DFT results

| Crystal | Case | Method | Remark | Result |
|---|---|---|---|---|
| an O vacancy in amorphous In-Ge oxide (In:Ge = 5:1) | mean over 9 sites with 4 In around the O site | HSE | a learned potential made the glass; probably too shallow; leaves out levels buried in the valence band; some of its traps are shallow in r2SCAN, and may ionise in a larger cell | occupied defect Kohn–Sham eigenvalue relative to the CBM, charge 0 -0.80 eV |
| H at an interstitial site in amorphous In-Al oxide (In:Al = 2:1 at. ratio) | mean over sites | r²SCAN | a learned potential made the glass; not checked against measurements; leaves out levels buried in the valence band, so may be too shallow; some of its traps are shallow in r2SCAN, and may ionise in a larger cell | EKS − E_CBM of the filled defect level, charge -1, hydroxyl plus two trapped electrons -0.20 eV |